nitrogen in-diffusion at Ru(0001), N_ads → N_sub for the weakest-bound of 3 adatoms per cell (5.2 atoms nm⁻²), minimum-energy sites, subsurface site taken within the first 2.15 Å, coadsorbates staying on the surface by r2SCAN+rVV10 on rescaled rev-vdW-DF2 geometries (remark: not checked against measurements) → overall activation barrier E$_a$ (not ZPE-corrected) 2.84 eV
t-Hf$_{0.5}$Zr$_{0.5}$O$_2$ (101) slab in vacuum (P42/nmc, 6 cation layers), indexed on a 3.6 × 3.6 × 5.2 Å cell, Hf and Zr in alternate planes, bare, doped with 2 La for Hf and 1 O vacancy per 45 Å² cell, dopants in the second cation layer by r2SCAN+rVV10 (remark: not checked against measurements; the doped film is only metastable) → ⟨ECoN⟩ of La 7.7, mean La bond distance 2.425 angstrom, average Bader effective charge of La 2.14 e, smallest lanthanum–lanthanum spacing 3.57 angstrom, minimum La–oxygen vacancy separation 3.99 angstrom, bond-vector change averaged over bonds far from the dopants 0.05 angstrom
amorphous Al$_2$O$_3$ surface with OH at an areal density of 7.2 nm⁻², N atom (bonded to H and 2 C, and to Al of the surface) of intact adsorbed HNEt2, 0.90 nm⁻² coverage by PBEsol ΔSCF on r2SCAN+rVV10 geometries (remark: one small patch, and a learned potential made the glass; the surface is metastable, as it has a lower form) → N 1s binding energy (referenced to the vacuum level of the adsorbate-free surface, calibrated to one measured line) 405.67 eV
the gas-phase reaction WF3Cl3 → WF2Cl3 + F by ωB97M-V//PBE0-D3(BJ) → bond dissociation enthalpy (BDE) at 298 K 379.1 kJ mol⁻¹, Gibbs free energy change of the reaction at 298 K and 1 bar 335 kJ mol⁻¹, Gibbs free energy change of the reaction at 500 K and 1 bar 305 kJ mol⁻¹, Gibbs free energy change of the reaction at 700 K and 1 bar 276 kJ mol⁻¹
two-atom system of uncharged Se and Ru in free space, lowest electronic state found, unrestricted calculation by scalar-relativistic r2SCAN → number of excess majority-spin electrons at a distance of 0.35 Å 0.00, number of excess majority-spin electrons at a distance of 0.4 Å 0.00, number of excess majority-spin electrons at a distance of 0.45 Å 0.00, number of excess majority-spin electrons at a distance of 0.5 Å 2, number of excess majority-spin electrons at a distance of 0.6 Å 2, number of excess majority-spin electrons at a distance of 0.7 Å 2
two-atom system of uncharged Lu and Tl in free space, pair energy minus the sum of the isolated-atom energies, lowest state found by scalar-relativistic MP2 (remark: not checked against measurements; lacks spin-orbit coupling, which matters here) → pair interaction energy at an interatomic distance of 2 Å 4.614 eV, pair interaction energy at an interatomic distance of 2.2 Å 1.205 eV, pair interaction energy at an interatomic distance of 2.4 Å -0.374 eV, pair interaction energy at an interatomic distance of 2.6 Å -1.020 eV
low quartz (SiO$_2$), C–vacancy defect pair (CSi–VSi), q = -3, S = 1/2, approximately C1 symmetry by r2SCAN on HSE06 geometries (remark: HSE06, which gave the structure, may spread the hole too far) → total spin population on the C atoms 0.00 electrons, total spin population on the O atoms 0.98 electrons, total spin population on the Si atoms 0.02 electrons
gas-phase reaction CoCl(CO)4 → CoCl(CO)3 + CO by a collision-limit estimate on ωB97M-V//PBE0-D3(BJ) (remark: not checked against measurements; unsure, as CCSD(T) disagrees; a ground state's spin is unsure; at the collision or kT/h limit) → upper bound on log10(k∞/s⁻¹) at 200 °C 13.0, upper bound on log10(k∞/s⁻¹) at 300 °C 13.1, upper bound on log10(k∞/s⁻¹) at 400 °C 13.1
first transition state in the aqueous cleavage of the Si-N bond of Si(NH2)3-N(SiH3)2 (a cluster model of silicon nitride) by water (helped by NH4⁺), 3 further explicit waters, etchant at 1 mol/L, associative path; at this point: Si-O forms and H transfer by B3LYP-D4/C-PCM → silicon–nitrogen separation along the bond to the leaving group 1.717 angstrom, modulus of the imaginary frequency ω$_i$ 57 cm^-1, length of the forming Si–O bond 2.648 angstrom, angle between the forming bond and the leaving-group bond 86 °
diamond cubic Si, interstitial Y (Y$_\text{i}$), charge +2, spin 1/2, about C3v symmetry, nucleus: Si with 4 Si at 2.31 to 2.54 Å and 1 Y at 2.55 Å, 2.55 Å from the atom with the most spin by DD-PBE0 on HSE06 geometries → spin-up minus spin-down electron count in the atom's Voronoi cell 0.030 electrons
an O vacancy in amorphous InGaZnO4 (cooled at 3 K/ps), 168-atom sample no. 7 by DD-PBE0 + transition-state theory with r2SCAN prefactors (remark: a learned potential made the glass; not checked against measurements) → lg(D / cm² s⁻¹) at 100 °C, Fermi level at E$_C$, with trapping at charge 0 -34.3, lg(D / cm² s⁻¹) at 200 °C, Fermi level at E$_C$, with trapping at charge 0 -27.3, lg(D / cm² s⁻¹) at 300 °C, Fermi level at E$_C$, with trapping at charge 0 -22.7, lg(D / cm² s⁻¹) at 400 °C, Fermi level at E$_C$, with trapping at charge 0 -19.4
hydroxylated monoclinic HfO$_2$($\bar{1}$11) surface with terminal and bridging OH densities of 2.3 and 2.3 nm⁻², respectively, reaction O-Hf(C5H5)(NMe2)2* + O3 → O-Hf(C5H5)(NMe2)(NMeCH2-OOOH)* (oxidant's insertion; following O-H* + HfCp(NMe2)3 → O-Hf(C5H5)(NMe2)2* + HNMe2; the grafted Hf is bonded to two O of the surface), 1.31 nm² surface cell by transition-state theory on rev-vdW-DF2//r2SCAN+rVV10 (remark: not checked against measurements; a barrierless path may exist; a higher saddle may lie on the way; an electron probably moves on adsorption; its electronic state is in doubt; one determinant describes ozone poorly; the surface has already gained unpaired spins) → lg(k/s⁻¹), adsorbed state → TS, at 100 °C 1.4, lg(k/s⁻¹), adsorbed state → TS, at 200 °C 3.9, lg(k/s⁻¹), adsorbed state → TS, at 300 °C 5.6, lg(k/s⁻¹), adsorbed state → TS, at 400 °C 6.8
heavily hafnium-doped β-Ga$_2$O$_3$ (C2/m) with dopants occupying 4.17% of the gallium sites (1.6×10²¹ atoms/cm³), periodic array of neutral dopants, site beside 6 O, at the undoped r2SCAN lattice, site symmetry m by r²SCAN (remark: not checked against measurements) → lattice strain along a if the cell were freed 0.859 %, lattice strain along b if the cell were freed 0.698 %, lattice strain normal to a and b if the cell were freed 0.614 %, solute lattice expansion coefficient (linear strain per solute number density) 4.56 Å³, computed energy gap change attributable purely to doping-induced lattice strain -0.173 eV
(111) surface of iridium with 25% of its fcc hollows occupied by oxygen in a 2×2 superstructure, surface Ir atom (bonded to 9 Ir, and to S of the adsorbate; 1.1 Å below the adsorbate-free surface's top heavy atom) beside reacted SF4 (split into F2OS (with O from the slab, on Ir) and 2 × F (on Ir)), 0.98 nm⁻² coverage by RPBE ΔSCF on r2SCAN+rVV10 geometries (remark: its lab check passed, but had no case like this; other products may be lower) → Ir 4f7/2 core-level binding energy relative to E$_F$ (calibrated against one experimental peak) 60.81 eV, Ir 4f7/2 core-level shift with respect to the substrate line 0.00 eV
hexagonal MoP (space group P$\bar{6}$m2), Co diffusion via vacancies, on the Mo sublattice, in a pair with one Mo vacancy by PBEsol on r2SCAN geometries (remark: the same calculation in r2SCAN missed its lab check) → activation energy of diffusion at a fixed vacancy concentration 3.80 eV
clean Cu(111) surface, reaction Ru(EtCp)2 → C14H17Ru* + H* (by C-H scission; Ru(EtCp)2 = bis(ethylcyclopentadienyl)ruthenium) at a full inhibitor layer of acetylacetone (enol) (bound by Hacac → C5H7O2* + ½ H2; 2.7 per nm²), supercell area 1.48 nm², p$_{gas}$ = 10 Pa by transition-state theory on r2SCAN+rVV10 (remark: not checked against measurements; an unconfirmed saddle; the inhibitors move aside, over an unknown barrier; with estimated vibrations) → Arrhenius activation energy for reaction from the adsorbed state (250 °C) 1.49 eV, log10(A / s⁻¹) for the reaction from the adsorbed state at 250 °C 13.9, log10 of the rate constant from the adsorbed state in s⁻¹ at 250 °C -0.5, log10 k$_r$ (reverse reaction, k$_r$ in s⁻¹) at 250 °C 7.0, base-10 logarithm of the reactive sticking coefficient, 250 °C -12.9
gas-phase protolysis MoOCl4 + (CH3)3CNH2 → MoO((CH3)3CNH)Cl3 + HCl by ωB97X-D3(BJ) → entropy of activation at 298 K and 1 bar (singlet pathway, from separated reactants) -179.5 J/(mol K), change in zero-point energy on going from the free reactants to the singlet transition state -8.9 kJ mol⁻¹
7.9 C atoms per nm² between two CsCl-type IrAl(110) crystals, bottom-to-top order, close-packed directions parallel by r²SCAN (remark: an idealized interface; a lower structure may exist) → average Bader charge of C atoms in the interlayer -0.69 e, shortest C-Al contact 1.98 angstrom, shortest C-Ir contact 2.04 angstrom
Al(111) with 5.4×10¹⁴ Cl/cm² on its terrace, etch step *AlCl + *Cl → AlCl2(g) (the Al is an adatom, and takes Cl from the terrace), 1.10 nm² surface cell by RPBE//r2SCAN+rVV10 (remark: not checked against measurements; another form of the site takes a further ligand with no barrier; the open-shell product is less sure) → reaction energy including product desorption 0.93 eV
dissociation of adsorbed SiClI$_2$ into SiClI* and I* on Si-terminated t-MoSi$_2$(112) (tetragonal) by optB88-vdW//rev-vdW-DF2 (remark: the same calculation in rev-vdW-DF2 missed its lab check) → intrinsic activation energy of the surface step, from the adsorbed reactant 0.02 eV
one Ne atom on free-standing pristine monolayer h-BN, at the transition state for passing through by r2SCAN+rVV10 (remark: bonds of the sheet break open) → maximum guest harmonic frequency in the rigid-sheet approximation 674 cm^-1, 2nd highest harmonic vibrational frequency of the guest (sheet fixed) 340 cm^-1, imaginary frequency along the path in the rigid-sheet approximation 255 cm^-1
AlHMe2 adsorbed on bare RuAl(110), 1.00 intact molecules per nm² by rev-vdW-DF2 (remark: partly dissociated, with a bond stretched by over 18%; at best metastable, as a reacted form is lower in r2SCAN+rVV10) → length of the shortest adsorbate-to-surface H-Ru bond 1.68 angstrom
interstitial N inside the layer in free-standing monolayer ZrNCl (β) by HSE (remark: the defect holds the carrier little better than the perfect sheet does; such values missed their lab check) → E(2+/+) - E$_{VBM}$ -0.03 eV, E$_{CBM}$ - E(2+/+) 2.92 eV, absolute (+2/+1) transition level (vacuum level = 0) -7.46 eV
monoclinic (P21/c) HfO2 with Y on 3.12% of the cation sites, Gd on 3.12% of the cation sites and compensating vacancies on 1.56% of the O sites, stress-free, one quasi-random Hf30YGdO63 cell by LDA (remark: not checked against measurements; 4f levels left out) → computed E$_g$ (counting any defect levels) 3.46 eV